1. FeB-type HfSi in Pnma, (001) surface, 10.3 Å film: LDA density of states within about 0.2 eV of the Fermi level 0.620 states/eV per atom
2. PdSn4 in Ccce, (110) facet, 11.2 Å thick film: GGA-PBEsol density of states within about 0.2 eV of the Fermi level 0.411 states/eV per atom
3. NbSiC2 in R3m: optB88-vdW density of states within about 0.2 eV of the Fermi level 0.480 states/eV per atom, mean Fermi velocity 3.293 10⁵ m/s
4. rock salt ThSb, (001) facet, 9.4 Å thick film: r²SCAN+rVV10 density of states within about 0.2 eV of the Fermi level 0.569 states/eV per atom
5. CaF2-type CoSi2: GGA-PBEsol density of states within about 0.2 eV of the Fermi level 0.338 states/eV per atom, mean Fermi velocity 7.527 10⁵ m/s
6. VMoNi4 in C2/m, (110) facet, 7.4 Å thick film: r²SCAN density of states within about 0.2 eV of the Fermi level 0.999 states/eV per atom
7. ordered Hf0.5Ti0.5Si, (100) film, ~7 Å thick, indexed on the ordered crystal's axes, outermost Ti replaced by Ta: LDA density of states within about 0.2 eV of the Fermi level 0.629 states/eV per atom
8. In2Te3 in R-3m, sheet, 2 layers: PBE+D3(BJ) density of states within about 0.2 eV of the Fermi level 0.361 states/eV per atom
9. CuSn4, (110) film, ≈8 Å thick, Sn → Al substitution at the outermost Sn sites: r²SCAN (remark: doubtful) density of states within about 0.2 eV of the Fermi level 0.307 states/eV per atom
10. HfMoP in P-62m, (10-10) facet, 18.0 Å thick film: GGA-PBE density of states within about 0.2 eV of the Fermi level 0.497 states/eV per atom
11. TiMo3CN in Imm2, (100) surface, 8.5 Å film: LDA density of states within about 0.2 eV of the Fermi level 0.792 states/eV per atom
12. ZrCuSiP in P4/nmm, (100) facet, 5.3 Å thick film: GGA-PBEsol density of states within about 0.2 eV of the Fermi level 0.689 states/eV per atom
13. MoSi3C4 in P3m1: r²SCAN density of states within about 0.2 eV of the Fermi level 0.234 states/eV per atom
14. PtNiSi2 in Pmn2_1, (100) facet, 7.0 Å thick film: RPBE density of states within about 0.2 eV of the Fermi level 0.441 states/eV per atom
15. Ti2CoCu in P2_1/m, (010) facet, 6.0 Å thick film: LDA density of states within about 0.2 eV of the Fermi level 0.861 states/eV per atom
16. NiFe, (101) film, about 8 Å thick, with Pt for the outermost Fe: GGA-PBE density of states within about 0.2 eV of the Fermi level 0.948 states/eV per atom, spin polarisation near the Fermi level -54.33 %, largest spin moment on one atom 2.846 μB
17. Ni3Bi4 in C2/m, (001) surface, 16.3 Å film: r²SCAN+rVV10 density of states within about 0.2 eV of the Fermi level 0.553 states/eV per atom
18. HfTiN2 in P4/mmm, (110) surface, 11.1 Å film: GGA-PBE density of states within about 0.2 eV of the Fermi level 0.410 states/eV per atom
19. NaCl-type AlAs, (110) facet, 13.0 Å thick film: SCAN (remark: doubtful) density of states within about 0.2 eV of the Fermi level 0.246 states/eV per atom
20. TaP4 in C2/c, (001) surface, 11.1 Å film: GGA-PBEsol density of states within about 0.2 eV of the Fermi level 0.392 states/eV per atom
21. CoAuAs2S2 in P2_1, (100) facet, 17.6 Å thick film: GGA-PBE density of states within about 0.2 eV of the Fermi level 0.522 states/eV per atom
22. Ni3Cu3Al2 in R-3m, (11-20) facet, 6.1 Å thick film: GGA-PBE density of states within about 0.2 eV of the Fermi level 0.596 states/eV per atom
23. L12 La3In in Pm-3m, (111) facet, 8.8 Å thick film: GGA-PBEsol density of states within about 0.2 eV of the Fermi level 1.321 states/eV per atom
24. rock salt SnSb, (001) facet, 15.2 Å thick film: PW91 density of states within about 0.2 eV of the Fermi level 0.514 states/eV per atom